crystal, symmetry, system, functional, result
NbCoRuPt, "Pmmm, No. 47", "(100) face, terminated by CoRu over NbPt and, on the other side, terminated by NbPt over CoRu", r²SCAN, averaged surface energy E_surf 2.76 J/m^2; half the trace of the mean surface stress tensor (tensile positive) 2.8 N/m
BaAg₂Ge₂, "I4/mmm, No. 139", "(101) face, terminated by Ag over Ge and, on the other side, terminated by Ba over Ag", r²SCAN, averaged surface energy E_surf 0.86 J/m^2; half the trace of the mean surface stress tensor (tensile positive) 0.8 N/m
TiAl2, Cmmm, "(001) surface, ending in 3 Al over Ti2Al and, on the other side, ending in Ti2Al over 3 Al", r²SCAN, averaged surface energy E_surf 2.08 J/m^2; half the trace of the mean surface stress tensor (tensile positive) 1.5 N/m
Er₂Fe₂Si₂C, "C2/m, No. 12", "(100) face, terminated by a half layer of Er over C and, on the other side, terminated by a half layer of Er over Si", r²SCAN, averaged surface energy E_surf 2.15 J/m^2; half the trace of the mean surface stress tensor (tensile positive) 1.0 N/m
MnCo3Ga2, Cmmm, "(110) surface, ending in Mn over Co and, on the other side, ending in Co over Ga, Co and Ga", r²SCAN, averaged surface energy E_surf 2.23 J/m^2; half the trace of the mean surface stress tensor (tensile positive) 0.8 N/m
Cu2ZnSiTe2Se2, Fmm2, "(111) surface, ending in half a plane of Zn over Se and, on the other side, ending in half a plane of Zn over Te", r²SCAN, averaged surface energy E_surf 0.36 J/m^2; half the trace of the mean surface stress tensor (tensile positive) 0.2 N/m
TiTaN, "Pnma, No. 62", "(100) face, terminated by a half layer of TiN over TiN and, on the other side, terminated by a half layer of TiN over Ta", r²SCAN, averaged surface energy E_surf 2.91 J/m^2; half the trace of the mean surface stress tensor (tensile positive) 2.7 N/m
cubic perovskite barium stannate, -, "(100) face, terminated by SnO₂ over BaO and, on the other side, terminated by BaO over SnO₂", r²SCAN, averaged surface energy E_surf 1.21 J/m^2; E − E_VBM of occupied surface states 0.30 eV; lowest empty surface level below the bottom of the conduction band 0.70 eV; half the trace of the mean surface stress tensor (tensile positive) 2.1 N/m
Zr₂TiAg, "P4/mmm, No. 123", "(001) face, terminated by Zr over Ti and, on the other side, terminated by Ag over Zr", r²SCAN, averaged surface energy E_surf 1.36 J/m^2; half the trace of the mean surface stress tensor (tensile positive) 1.3 N/m
Ga2TeS2, I41md, "(101) surface, ending in half a plane of Te over S and, on the other side, ending in half a plane of Te over Ga", r2SCAN+rVV10, averaged surface energy E_surf 0.73 J/m^2; half the trace of the mean surface stress tensor (tensile positive) 0.0 N/m
Ti₆Pb₂O, "P3̄m1, No. 164", "(0001) face, terminated by O over Pb and, on the other side, terminated by Pb over 3 Ti", r²SCAN, averaged surface energy E_surf 1.23 J/m^2; half the trace of the mean surface stress tensor (tensile positive) 1.1 N/m
Sc₃Ir₄Zn, "P4/mmm, No. 123", "(001) face, terminated by Zn over Ir and, on the other side, terminated by Ir over Sc", r²SCAN, averaged surface energy E_surf 2.19 J/m^2; half the trace of the mean surface stress tensor (tensile positive) 1.7 N/m
Ag₃SbF₁₂, "P1̄, No. 2", "(001) face, terminated by F over 2 F and, on the other side, terminated by F over F and F", r²SCAN, averaged surface energy E_surf 0.29 J/m^2; half the trace of the mean surface stress tensor (tensile positive) 0.4 N/m
Co₄Si, "I4/m, No. 87", "(101) face, terminated by Si over Co and, on the other side, terminated by Co over Co, Co and Co", r²SCAN, averaged surface energy E_surf 2.37 J/m^2; half the trace of the mean surface stress tensor (tensile positive) 1.9 N/m
ErRh₃Si₂, "Imma, No. 74", "(101) face, terminated by Rh over 2 Si and, on the other side, terminated by 2 Si over ErRh₂", r²SCAN, averaged surface energy E_surf 1.92 J/m^2; half the trace of the mean surface stress tensor (tensile positive) 1.7 N/m
BaSr₂O, "Fd3̄m, No. 227", "(111) face, terminated by O over 3 Sr and, on the other side, terminated by Ba over Sr", r2SCAN+rVV10, averaged surface energy E_surf 0.39 J/m^2; half the trace of the mean surface stress tensor (tensile positive) 0.1 N/m
Sc₄Cu₃Ag, "P4/mmm, No. 123", "(001) face, terminated by Sc over Cu, Sc, Cu, Sc and Cu and, on the other side, terminated by Ag over Sc", r²SCAN, averaged surface energy E_surf 1.34 J/m^2; half the trace of the mean surface stress tensor (tensile positive) 1.7 N/m
Cu₄SnP₁₀, "R3m, No. 160", "(011̄2) face, terminated by CuP₂ over Cu₂P₂ and, on the other side, terminated by Sn over CuP₂", r²SCAN, averaged surface energy E_surf 1.03 J/m^2; half the trace of the mean surface stress tensor (tensile positive) 0.0 N/m
BeCdGe₂As₄, "I4̄, No. 82", "(001) face, terminated by a half layer of CdGe over 2 As", r²SCAN, averaged surface energy E_surf 0.85 J/m^2; lowest empty surface level below the bottom of the conduction band 0.26 eV; half the trace of the mean surface stress tensor (tensile positive) 1.6 N/m
AgAlTeSe, "Cc, No. 9", "(110) face, terminated by Se over Al and, on the other side, terminated by Ag over Te and Ag", r2SCAN+rVV10, averaged surface energy E_surf 0.48 J/m^2; half the trace of the mean surface stress tensor (tensile positive) 0.1 N/m
Eu₃As₂S₈, "R3̄c, No. 167", "(101̄1) face, terminated by Eu over S and, on the other side, terminated by S over As", r2SCAN+rVV10, averaged surface energy E_surf 0.43 J/m^2; half the trace of the mean surface stress tensor (tensile positive) 0.7 N/m
Ru₂HfSi, "Fm3̄m, No. 225", "(111) face, terminated by a half layer of Ru over Hf and, on the other side, terminated by a half layer of Ru over Si", r²SCAN, averaged surface energy E_surf 2.90 J/m^2; half the trace of the mean surface stress tensor (tensile positive) 2.8 N/m
BaZnBi₂, "I4/mmm, No. 139", "(101) face, terminated by Bi over Bi and Zn and, on the other side, terminated by Bi over Zn", r2SCAN+rVV10, averaged surface energy E_surf 0.56 J/m^2; half the trace of the mean surface stress tensor (tensile positive) 0.7 N/m
Zr2V2C3, C2/m, "(100) surface, ending in C over Zr and, on the other side, ending in Zr over V", r²SCAN, averaged surface energy E_surf 3.20 J/m^2; half the trace of the mean surface stress tensor (tensile positive) -0.9 N/m
CuAlGeS4, I-4, "(001) surface, ending in half a plane of Ge over 2 S", r²SCAN, averaged surface energy E_surf 0.69 J/m^2; E − E_VBM of occupied surface states 0.21 eV; lowest empty surface level below the bottom of the conduction band 0.42 eV; half the trace of the mean surface stress tensor (tensile positive) 1.1 N/m
Cu2SnS3, Cc, "(110) surface, ending in half a plane of Cu over S, Cu and S and, on the other side, ending in half a plane of Cu over S", r²SCAN, averaged surface energy E_surf 0.41 J/m^2; half the trace of the mean surface stress tensor (tensile positive) -0.2 N/m
Ba₂Cu₃O₅, "Immm, No. 71", "(001) face, terminated by Cu over O and, on the other side, terminated by Ba over O", r²SCAN, averaged surface energy E_surf 0.49 J/m^2; half the trace of the mean surface stress tensor (tensile positive) 1.2 N/m
PrNi₄Cd, "F4̄3m, No. 216", "(311) face, terminated by a half layer of Ni over Pr and, on the other side, terminated by a half layer of Ni over Cd", r²SCAN, averaged surface energy E_surf 1.60 J/m^2; half the trace of the mean surface stress tensor (tensile positive) 2.0 N/m
Ag₃Ga₂AlSe₆, "I4̄, No. 82", "(103) face, terminated by 3 Ag over 3 Se, 3 Ag, 3 Se and GaAl₂ and, on the other side, terminated by 3 Se over 3 Ga", r²SCAN, averaged surface energy E_surf 0.36 J/m^2; half the trace of the mean surface stress tensor (tensile positive) 0.0 N/m
BaLa₂CoS₅, "I4/mcm, No. 140", "(001) face, terminated by a half layer of S over BaCo and, on the other side, terminated by a half layer of S over La₂S", r²SCAN, averaged surface energy E_surf 0.79 J/m^2; E − E_VBM of occupied surface states 0.28 eV; half the trace of the mean surface stress tensor (tensile positive) -0.2 N/m
TbAg2In, Fm-3m, "(111) surface, ending in half a plane of Ag over In and, on the other side, ending in half a plane of Ag over Tb", r²SCAN, averaged surface energy E_surf 1.24 J/m^2; half the trace of the mean surface stress tensor (tensile positive) 1.3 N/m
Sc2Ge3, Immm, "(101) surface, ending in Ge over Sc and, on the other side, ending in Sc over 2 Ge", r²SCAN, averaged surface energy E_surf 1.05 J/m^2; half the trace of the mean surface stress tensor (tensile positive) 1.2 N/m